Simulation summary

reaction RhCp(CO)* → Rh(CO)* + (Cp)* on Rh(100) by r²SCAN+rVV10//rev-vdW-DF2 (remark: the same calculation in rev-vdW-DF2 missed its lab check; a ligand is bound by another atom than usual; an adsorbate's ring lies on the surface, and has nearly left its metal) → reaction barrier measured from the adsorbed reactant 0.63 eV
H-loss step SiHCH₃* → SiCH₃* + H* on the ScSi(010) slab (Sc/Si-terminated, bulk cell edges c < a < b) by RPBE//rev-vdW-DF2 → reaction barrier measured from the adsorbed reactant 0.54 eV